DFT-LDA run on Ti2RhAl3 (P3m1, no. 156) finished: density of states within about 0.2 eV of the Fermi level = 0.660 states/eV per atom
r2SCAN meta-GGA run on YRhAuCd (Pmmm) finished: density of states within about 0.2 eV of the Fermi level = 0.558 states/eV per atom, mean Fermi velocity = 5.404 10⁵ m/s, Drude plasma energy (mean over directions) = 5.660 eV, resistivity times mean free path, ρλ (mean over directions) = 10.59 10⁻¹⁶ Ω m²
HSE03 run on In5N2As3 (R3m, no. 160), under an applied pressure of 3 GPa finished: density of states within about 0.2 eV of the Fermi level = 0.073 states/eV per atom
HSE06 hybrid DFT run on ScZrRhCu (F-43m, no. 216) finished: density of states within about 0.2 eV of the Fermi level = 0.570 states/eV per atom, mean Fermi velocity = 4.905 10⁵ m/s